{"compound": "NbSe2IBr", "space_group": "P-1", "system": "two-dimensional structure, layer count 4", "method": "HSE12s", "IP [eV]": 5.74}
{"compound": "V2Co2Au", "space_group": "P4/mbm", "method": "DFT (r2SCAN)", "density of electronic states g(E) within roughly 0.2 eV on either side of the Fermi level [states/eV per atom]": 0.982}
{"compound": "CoI2O6", "space_group": "P2_1", "system": "nitrogen-on-oxygen substitution (NO) (site 1 of 6), site fraction 1/24", "method": "DFT (r2SCAN)", "cell length a [Å]": 5.504, "unit cell dimension b [Å]": 5.122, "unit-cell edge length c [Å]": 9.384, "avg. dopant–NN distance (2 neighbors) [Å]": 1.869, "relative variation of the volume per atom [%]": -0.123}
{"compound": "Mg2PdBi", "space_group": "P4/mmm", "system": "silver-on-magnesium substitution (AgMg), site fraction 1/16", "method": "MS-B86bl", "remark": "doubtful: it includes the strain energy of another functional's geometry", "ΔE_sub [eV]": 0.73}
{"compound": "CaPdIn2 (001) surface", "space_group": "Cmcm", "system": "3.9 Å thick film", "method": "vdW-DF3-opt1", "electron work function [eV]": 3.85}
{"compound": "Au3Sb2 (010) surface", "space_group": "Ibam", "system": "22.7 Å thick film", "method": "SCAN+rVV10", "remark": "doubtful: it includes the strain energy of another functional's geometry", "surface energy γ [J/m²]": 0.70}
{"compound": "LaBrI2", "space_group": "Cmcm", "system": "two-dimensional structure, 1L", "method": "HSE12s", "conduction band minimum below the vacuum level [eV]": 3.42}
{"compound": "SrZnBiF", "space_group": "P4/nmm", "system": "sulfur-on-bismuth substitution (SBi), site fraction 1/8", "method": "SOGGA", "remark": "doubtful", "ΔE_sub [eV]": -0.92}
{"compound": "La2InGe", "space_group": "Amm2", "method": "r2SCAN+SOC", "density of electronic states g(E) within roughly 0.2 eV on either side of the Fermi level [states/eV per atom]": 0.939, "Fermi velocity averaged over the Fermi surface [10⁵ m/s]": 2.374}
{"compound": "LaScTiIr2 (100) surface", "space_group": "I-4m2", "system": "8.5 Å thick film", "method": "hybrid DFT (HSE06)", "remark": "doubtful: it includes the strain energy of another functional's geometry", "surface energy γ [J/m²]": 1.38}
{"compound": "Sn5Se5S (100) surface", "space_group": "C2/m", "system": "18.3 Å thick film", "method": "DFT (r2SCAN)", "surface energy γ [J/m²]": 0.45}
{"compound": "TaW2MoSe8", "space_group": "Cm", "method": "rVV10", "formation energy from the elements [eV/atom]": -0.56}
{"compound": "Sr2AuCu", "space_group": "P2_1/m", "method": "hybrid DFT (HSE06)", "density of electronic states g(E) within roughly 0.4 eV on either side of the Fermi level [states/eV per atom]": 0.456}
{"compound": "Nb4Al2CN", "space_group": "P-3m1", "system": "titanium-on-niobium substitution (TiNb) (next to 3 C), site fraction 1/16", "method": "DFT-LDA", "density of electronic states g(E) within roughly 0.4 eV on either side of the Fermi level [states/eV per atom]": 0.365}
{"compound": "BaWN3", "space_group": "C2/m", "system": "selenium-on-nitrogen substitution (SeN) (next to 1 N), site fraction 1/18", "method": "DFT (PBEsol)", "remark": "doubtful: the cell isn't fully relaxed", "ΔE_sub [eV]": 0.81}
{"compound": "In3SbS6", "space_group": "P2_1/m", "system": "silicon-on-antimony substitution (SiSb), site fraction 1/4", "method": "DFT (PBEsol)", "cell spin magnetic moment [μ_B]": 1}
{"compound": "Zr2TaFe (110) surface", "space_group": "P4mm", "system": "8.8 Å thick film", "method": "DFT-LDA", "density of electronic states g(E) within roughly 0.2 eV on either side of the Fermi level [states/eV per atom]": 1.020, "spin polarization ratio near the Fermi energy [%]": -4.62, "largest atomic spin magnetic moment [μ_B]": 0.549}
{"compound": "YAgCuIn (110) surface", "space_group": "F-43m", "system": "9.5 Å thick film", "method": "WC", "electron work function [eV]": 3.42}
{"compound": "Nb3Au", "space_group": "Pm-3n", "system": "indium-on-gold substitution (InAu), site fraction 1/8", "method": "r2SCAN+SOC", "density of electronic states g(E) within roughly 0.4 eV on either side of the Fermi level [states/eV per atom]": 1.110}
{"compound": "Fe5Al6", "space_group": "C2/m", "system": "ruthenium-on-iron substitution (RuFe) (8-fold site), site fraction 1/15", "method": "DFT (r2SCAN)", "remark": "doubtful: it relaxed to a cell whose proportions differ from the given one's by over 8%", "density of electronic states g(E) within roughly 0.4 eV on either side of the Fermi level [states/eV per atom]": 0.478, "spin polarization ratio near the Fermi energy [%]": -35.84, "cell spin magnetic moment [μ_B]": 26.99, "largest atomic spin magnetic moment [μ_B]": 2.445}
{"compound": "LaCo2", "space_group": "P6/mmm", "system": "Lu substituting for La, 1 in 8", "method": "DFT (r2SCAN)", "density of electronic states g(E) within roughly 0.4 eV on either side of the Fermi level [states/eV per atom]": 0.685, "spin polarization ratio near the Fermi energy [%]": -22.47, "cell spin magnetic moment [μ_B]": 18.76, "largest atomic spin magnetic moment [μ_B]": 1.612}
{"compound": "CoPTe (010) surface", "space_group": "Pca2_1", "system": "5.8 Å thick film", "method": "LAK", "remark": "doubtful: it includes the strain energy of another functional's geometry", "surface energy γ [J/m²]": 0.35}
{"compound": "ScZr8", "system": "(001) slab, ~9 Å thick, outermost Sc replaced by Hf", "method": "DFT (PBEsol)", "electron work function [eV]": 4.00}
{"compound": "Bi2CuO4", "space_group": "I4/mmm", "system": "(100) surface, 5.9 Å film", "experiment": "bulk Bi2CuO4 (P4/ncc): optical gap = 1.76 eV (UV-vis absorption edge)", "method": "r2SCAN+SOC", "computed bandgap [eV]": 0.00}
{"compound": "Nb5SeO", "space_group": "Cmmm", "method": "MVS", "computed bandgap [eV]": 0.00}
{"compound": "pilsenite (Bi4Te3)", "system": "titanium-on-bismuth substitution (TiBi) (3-fold site), site fraction 1/16", "method": "DFT (r2SCAN)", "remark": "doubtful: the moment doesn't fit the electron count, so bands are partly filled on this k-mesh", "cell spin magnetic moment [μ_B]": 0.887, "largest atomic spin magnetic moment [μ_B]": 0.897}
{"compound": "BaIrGa2 (11-20) surface", "space_group": "R-3m", "system": "6.4 Å thick film", "method": "vdW-DF3-opt1", "remark": "doubtful: it includes the strain energy of another functional's geometry", "surface energy γ [J/m²]": 1.09}
{"compound": "Ta2W2MoS10", "system": "two-dimensional structure", "method": "DFT (PBEsol)", "IP [eV]": 5.86}
{"compound": "RhAsTe", "space_group": "P213", "method": "DFT (PBEsol)", "volume [Å3/atom]": 19.4}
{"compound": "Ni2MnGa (100) surface", "space_group": "I4/mmm", "system": "7.5 Å thick film", "method": "WC", "remark": "doubtful: it includes the strain energy of another functional's geometry", "surface energy γ [J/m²]": 2.27}
{"compound": "Ti4CO (110) surface", "space_group": "I4_1md", "system": "7.4 Å thick film", "method": "DFT-LDA", "remark": "doubtful: it includes the strain energy of another functional's geometry", "surface energy γ [J/m²]": 3.24}
{"compound": "LiCaSb", "space_group": "Pnma", "system": "Ni substituting for Li, 1 in 8", "method": "PBEsol+SOC", "remark": "doubtful", "cell spin magnetic moment [μ_B]": 0.209, "largest atomic spin magnetic moment [μ_B]": 0.100, "largest single-atom μ_orb (magnitude) [μ_B]": 0.001}